Computed values

DFT-r2SCAN gives an In atom (bonded to 5 O; 3.77 Å from the defect) at an O vacancy (charge 0; the missing O was bonded to 1 In, 1 Ga and 1 Zn; nearest metals Ga at 1.8 Å, In at 2.1 Å, Zn at 2.4 Å, Ga at 2.8 Å and Ga at 3.2 Å) in InGaZnO₄ with an amorphous structure (remark: not checked against measurements; a learned potential made the glass; it may ionize in a larger cell; with the core hole its sign may differ) an initial-state contribution to the In 1s binding energy shift from the average over In atoms in the defect-free film of 0.07 eV and an initial-state In 1s core-level binding energy shift relative to the same atom in the defect-free structure of -0.04 eV.